Simulation summary

ordered Sn0.25Ge0.75 (10-10) in P-3m1, trigonal, H-capped slab of thickness 10.8 Å by r2SCAN -> valence band maximum below the vacuum level 4.39 eV